DFT results

β-trisilicon tetranitride (P6$_3$/m), lead substituting for silicon, charge -1, spin 1/2, about Cs symmetry, nucleus: Pb with 4 N at 2.12 to 2.15 Å, part of the defect and with the most spin; r2SCAN on HSE06 geometries (remark: this charge is never the stable one; the isotropic part lacks core polarization); ²⁰⁷Pb isotropic hyperfine constant A$_{iso}$ 33796 MHz; anisotropic ²⁰⁷Pb hyperfine constant b (A∥ = a + 2b) -28.9 MHz